Simulation summary

When a vacancy–S defect pair (V$_{Si}$–S$_{Si}$) in beta-silicon carbide (at the lowest point of the migration energy curve) is calculated with r2SCAN meta-GGA (remark: not checked against measurements), the relaxation volume (charge +1, Fermi level at the valence band top) is -8.8 Å³ and the relaxation volume (charge +1, Fermi level at the conduction band bottom) is -9.2 Å³.

When La on Hf's site next to a vacancy of O in HfZrO4 (Pc) (an ordered alloy, in its lowest form at each charge) is calculated with DD-r2SCAN (remark: not checked against measurements), the relaxation volume (charge 0) is 9.2 Å³.